Calculated properties

According to DFT-PBE, MnPdCoPt5 (space group Pmm2) (on the lattice of MnPdCoNi5) has a calculated band-gap energy of 0.00 eV.

At the HSE06@PBE level, Sr2PbMgNb2O9 (space group P-3m1) (at 5 GPa) shows a calculated band-gap energy of 4.75 eV.

According to DFT-HSE06, SrFCl (space group F-43m) has a calculated band-gap energy of 7.81 eV.

At the optB88-vdW level, ZrPtSb2Cl2 (space group P2/m) (on the lattice of ZrPtAs2Cl2) shows a calculated band-gap energy of 0.00 eV.

According to DFT-PBEsol, MgCd2ZnO4 (space group P3m1) (-1.2% biaxial strain in the (10-10) plane) (remark: doubtful: the gap is so narrow that the bands may be crossed or inverted) has a calculated band-gap energy of 0.07 eV.

At the GW (G0W0 from PBE) level, GaN shows a calculated band-gap energy of 2.92 eV. When it is measured, the band gap is 3.39 eV (2H, direct).

According to DFT-r2SCAN, Ti2SiGeO8 (space group Imm2) (-3% biaxial strain in the (001) plane) has a calculated band-gap energy of 1.97 eV.

At the MS2 level, Sr3HfTiO7 (space group I4mm) (+1.5% uniaxial strain along [001]) shows a calculated band-gap energy of 2.24 eV.